Computed values

| Compound | Symmetry | System | Method | Result |
|---|---|---|---|---|
| CaMgGeO4 | Pnma | electrons | HSE06 + SOC | largest ratio of power factor to scattering time at room temperature 2.7 ×10¹⁰ W/(m K² s); largest ratio of power factor to scattering time at 600 K 7.6 ×10¹⁰ W/(m K² s); largest ratio of power factor to scattering time at 900 K 14 ×10¹⁰ W/(m K² s) |
| AgAl₃As₂Se₂ | P4̄m2 | CB electrons | HSE06 + SOC | (S²σ/τ)_max at room temperature subject to abs(S) ≥ 100 μV/K 2.2 ×10¹⁰ W/(m K² s); (S²σ/τ)_max at T = 600 K subject to abs(S) ≥ 100 μV/K 19 ×10¹⁰ W/(m K² s) |
| RhAsS₄ | C2/m | CB electrons | HSE06 + SOC | largest ratio of power factor to scattering time at room temperature 16 ×10¹⁰ W/(m K² s); largest ratio of power factor to scattering time at 600 K 37 ×10¹⁰ W/(m K² s); largest ratio of power factor to scattering time at 900 K 50 ×10¹⁰ W/(m K² s) |
| C6H4Ag2N4 | P21/c | holes | r2SCAN + SOC | largest ratio of power factor to scattering time at room temperature 7.1 ×10¹⁰ W/(m K² s); largest ratio of power factor to scattering time at 600 K 16 ×10¹⁰ W/(m K² s); largest ratio of power factor to scattering time at 900 K 22 ×10¹⁰ W/(m K² s) |